DFT results

Task: estimate the r²SCAN result for BaIrIn in C2/m.
Answer: occupation n_5p per Ba atom 5.9, centre of gravity of the occupied Ba 5p states with respect to the Fermi energy -13.66 eV, occupation n_5d per Ir atom 8.2, centre of gravity of the occupied Ir 5d states with respect to the Fermi energy -2.43 eV, occupation n_5s per In atom 1.5 and centre of gravity of the occupied In 5s states with respect to the Fermi energy -5.35 eV

Q: What does r2SCAN+rVV10 give for CaPtCl6 in C2/c?
A: The occupation n_5d per Pt atom is 8.0, the barycentre of the filled part of the Pt 5d band referenced to the valence band edge Ev is -3.46 eV, the occupation n_3p per Cl atom is 5.4 and the barycentre of the filled part of the Cl 3p band referenced to the valence band edge Ev is -2.04 eV.

Q: What does r²SCAN give for Sc6GaP2S3 in C2/m?
A: The occupation n_3d per Sc atom is 1.9, the centre of gravity of the occupied Sc 3d states with respect to the Fermi energy is -3.08 eV, the occupation n_4s per Ga atom is 1.3, the centre of gravity of the occupied Ga 4s states with respect to the Fermi energy is -6.29 eV, the occupation n_4p per Ga atom is 2.6 and the centre of gravity of the occupied Ga 4p states with respect to the Fermi energy is -1.51 eV.

Task: estimate the r2SCAN+rVV10 result for Th4GeAsSe2 in P2/m.
Answer: occupation n_6d per Th atom 2.7, centre of gravity of the occupied Th 6d states with respect to the Fermi energy -3.06 eV, occupation n_5f per Th atom 0.6, centre of gravity of the occupied Th 5f states with respect to the Fermi energy -1.80 eV, occupation n_4s per Ge atom 1.2 and centre of gravity of the occupied Ge 4s states with respect to the Fermi energy -8.39 eV

Q: What does r²SCAN give for Sr6RhPd2 in P2_1/c?
A: The occupation n_4d per Rh atom is 9.2, the centre of gravity of the occupied Rh 4d states with respect to the Fermi energy is -1.69 eV, the occupation n_4d per Pd atom is 9.8 and the centre of gravity of the occupied Pd 4d states with respect to the Fermi energy is -2.49 eV.

Task: estimate the r2SCAN+rVV10 result for TlAuThTe3 in Cmcm.
Answer: occupation n_5f per Th atom 0.6, barycentre of the filled part of the Th 5f band referenced to the valence band edge Ev -1.28 eV, occupation n_5s per Te atom 1.7, barycentre of the filled part of the Te 5s band referenced to the valence band edge Ev -10.86 eV, occupation n_5p per Te atom 4.4 and barycentre of the filled part of the Te 5p band referenced to the valence band edge Ev -2.30 eV

Q: What does r²SCAN give for Sr3WN3 in P6_3/m?
A: The occupation n_5d per W atom is 4.0, the centre of gravity of the occupied W 5d states with respect to the Fermi energy is -4.34 eV, the occupation n_2p per N atom is 4.4 and the centre of gravity of the occupied N 2p states with respect to the Fermi energy is -4.07 eV.

Q: What does r²SCAN give for KYb2F7 in Cmmm?
A: The occupation n_2p per F atom is 5.6 and the barycentre of the filled part of the F 2p band referenced to the valence band edge Ev is -3.18 eV.

Q: What does r²SCAN give for ordered Ba0.5Ca0.5MgSn in P-3m1?
A: The occupation n_5p per Ba atom is 6.0, the centre of gravity of the occupied Ba 5p states with respect to the Fermi energy is -14.09 eV, the occupation n_5s per Sn atom is 1.7, the centre of gravity of the occupied Sn 5s states with respect to the Fermi energy is -7.36 eV, the occupation n_5p per Sn atom is 4.5 and the centre of gravity of the occupied Sn 5p states with respect to the Fermi energy is -1.89 eV.

Task: estimate the r2SCAN+rVV10 result for C6H6ClCuNO3 in P-1.
Answer: occupation n_2p per N atom 3.6, barycentre of the filled part of the N 2p band referenced to the valence band edge Ev -5.46 eV, occupation n_1s per H atom 0.6, barycentre of the filled part of the H 1s band referenced to the valence band edge Ev -6.92 eV, occupation n_3d per Cu atom 9.3 and barycentre of the filled part of the Cu 3d band referenced to the valence band edge Ev -2.41 eV

Task: estimate the r²SCAN result for Pb4Eu3BiO14 in R-3m.
Answer: occupation n_2p per O atom 4.9 and barycentre of the filled part of the O 2p band referenced to the valence band edge Ev -2.31 eV

Q: What does r2SCAN+U give for Cs2RbPuO5 in Immm?
A: The occupation n_5p per Cs atom is 5.9, the barycentre of the filled part of the Cs 5p band referenced to the valence band edge Ev is -7.55 eV, the occupation n_4p per Rb atom is 6.0, the barycentre of the filled part of the Rb 4p band referenced to the valence band edge Ev is -9.75 eV, the occupation n_6d per Pu atom is 1.7 and the barycentre of the filled part of the Pu 6d band referenced to the valence band edge Ev is -3.07 eV.

Task: estimate the r2SCAN+U result for CsCe2Br6 in P-31m.
Answer: occupation n_4p per Br atom 5.5 and barycentre of the filled part of the Br 4p band referenced to the valence band edge Ev -5.30 eV

Task: estimate the r²SCAN result for apatite-type Pb5V3O12F.
Answer: occupation n_6s per Pb atom 1.9, barycentre of the filled part of the Pb 6s band referenced to the valence band edge Ev -5.22 eV, occupation n_6p per Pb atom 0.8, barycentre of the filled part of the Pb 6p band referenced to the valence band edge Ev -3.32 eV, occupation n_3d per V atom 3.0 and barycentre of the filled part of the V 3d band referenced to the valence band edge Ev -3.33 eV

Q: What does r²SCAN give for PdCuGa2 in P4/mmm?
A: The occupation n_4p per Ga atom is 2.3 and the centre of gravity of the occupied Ga 4p states with respect to the Fermi energy is -4.47 eV.

Q: What does r²SCAN give for Pd6AgAs in C2/m?
A: The occupation n_4p per As atom is 3.3 and the centre of gravity of the occupied As 4p states with respect to the Fermi energy is -5.13 eV.